{"formula": "α-GeTe", "sg": "R3m", "case": "Re substituting for Ge, 1 in 27", "xc": "GGA-PBEsol", "substitution energy E_sub [eV]": 2.79}
{"formula": "CuLa3", "sg": "Pnma, orthorhombic", "case": "lutetium substitutional on lanthanum (15-fold site), 1 out of 24", "xc": "PET-OMAD-S (machine-learned potential)", "substitution energy E_sub [eV]": 0.24}
{"formula": "CaY3", "sg": "P-6m2", "case": "Hf substituting for Y (next to 12 Y), 1 in 27", "xc": "r²SCAN", "substitution energy E_sub [eV]": 0.46}
{"formula": "CGeHf3N", "sg": "P-3m1, trigonal", "case": "arsenic substitutional on germanium, 1 out of 6", "xc": "TM", "remark": "doubtful: it includes the strain energy of another functional's geometry", "substitution energy E_sub [eV]": -0.10}
{"formula": "In4Al3P6As", "sg": "R3m", "case": "Sn substituting for In (site 1 of 4), 1 in 12", "xc": "r²SCAN", "substitution energy E_sub [eV]": 1.59}
{"formula": "AsCuKRb", "sg": "P2_1/m, monoclinic", "case": "barium substitutional on rubidium, 1 out of 8", "xc": "vdW-DF2", "remark": "doubtful: it includes the strain energy of another functional's geometry", "substitution energy E_sub [eV]": 0.36}
{"formula": "Cu2HgSe2SiTe2", "sg": "C2, monoclinic", "case": "bromine substitutional on tellurium, 1 out of 8", "xc": "r²SCAN+D4+SOC", "remark": "doubtful: it includes the strain energy of another functional's geometry", "substitution energy E_sub [eV]": 0.27}
{"formula": "rhombohedral BaBiO3", "sg": "R-3", "case": "Y substituting for Bi (site 1 of 2), 1 in 6", "xc": "mBEEF", "remark": "doubtful: it includes the strain energy of another functional's geometry", "substitution energy E_sub [eV]": -6.88}
{"formula": "Te6Zr5", "sg": "P-3m1, trigonal", "case": "chlorine substitutional on tellurium (site 1 of 3), 1 out of 18", "xc": "HSE06", "substitution energy E_sub [eV]": 0.10}
{"formula": "Se6TaZr2", "sg": "P-1, triclinic", "case": "antimony substitutional on selenium (next to 2 Ta and 1 Zr), 1 out of 24", "xc": "HSE06+D3(BJ)", "remark": "doubtful: it includes the strain energy of another functional's geometry", "substitution energy E_sub [eV]": 2.02}
{"formula": "Ge5Si", "sg": "P31m, trigonal", "case": "phosphorus substitutional on silicon, 1 out of 6", "xc": "optPBE-vdW", "remark": "doubtful", "substitution energy E_sub [eV]": 0.15}
{"formula": "Hf5GaSb3", "sg": "P63/mcm", "case": "Ge substituting for Ga, 1 in 4", "xc": "BLYP", "remark": "doubtful: it includes the strain energy of another functional's geometry", "substitution energy E_sub [eV]": -0.12}
{"formula": "Co2HfSi2", "sg": "I4/mmm, tetragonal", "case": "iron substitutional on silicon, 1 out of 10", "xc": "SevenNet-0 (machine-learned potential)", "substitution energy E_sub [eV]": 1.97}
{"formula": "Sr3ScTi2O9", "sg": "P-3m1", "case": "La substituting for Sr (site 2 of 2), 1 in 6", "xc": "GGA-PBEsol", "substitution energy E_sub [eV]": -3.09}
{"formula": "GeN8Si2Sn3", "sg": "R3m, rhombohedral", "case": "arsenic substitutional on nitrogen (next to 2 Si and 2 Sn), 1 out of 16", "xc": "LDA", "remark": "doubtful: it includes the strain energy of another functional's geometry", "substitution energy E_sub [eV]": 3.83}
{"formula": "α-AuTi", "case": "lithium substitutional on titanium, 1 out of 16", "xc": "PET-OMAD-S (machine-learned potential)", "substitution energy E_sub [eV]": 1.11}
{"formula": "Co8Sc3Sn", "sg": "P3m1, trigonal", "case": "zinc substitutional on cobalt (site 1 of 4), 1 out of 24", "xc": "r²SCAN+rVV10", "remark": "doubtful: it includes the strain energy of another functional's geometry", "substitution energy E_sub [eV]": -0.08}
{"formula": "LaZr2NiN4", "sg": "Cmcm", "case": "Zn substituting for Ni, 1 in 4", "xc": "GGA-PBEsol", "substitution energy E_sub [eV]": 0.11}
{"formula": "zirconium monosulfide", "sg": "P4/nmm, tetragonal", "case": "palladium substitutional on zirconium, 1 out of 16", "xc": "HSE06", "remark": "doubtful: the cells may differ in a second way, such as a distortion that only some of them made, so their differences needn't come from the stated change", "substitution energy E_sub [eV]": 0.90}
{"formula": "delafossite silver indium oxide", "sg": "R-3m, rhombohedral", "case": "aluminum substitutional on silver, 1 out of 16", "xc": "LDA", "remark": "doubtful: it includes the strain energy of another functional's geometry", "substitution energy E_sub [eV]": -2.04}
{"formula": "Sn7Si9", "sg": "Pmm2", "case": "Bi substituting for Sn (site 6 of 7), 1 in 14", "xc": "PET-MAD-S 1.6 (machine-learned potential)", "substitution energy E_sub [eV]": 0.69}
{"formula": "Fe5Al8", "sg": "I-43m", "case": "Ti substituting for Fe (12-fold site), 1 in 10", "xc": "r²SCAN", "substitution energy E_sub [eV]": 0.03}
{"formula": "Br12CSc7", "sg": "R3, rhombohedral", "case": "iodine substitutional on bromine (site 3 of 4), 1 out of 24", "xc": "MS1", "remark": "doubtful: it includes the strain energy of another functional's geometry", "substitution energy E_sub [eV]": 0.74}
{"formula": "AgAu2CaZn2", "sg": "P-3m1, trigonal", "case": "mercury substitutional on zinc, 1 out of 12", "xc": "HSE06", "substitution energy E_sub [eV]": 0.26}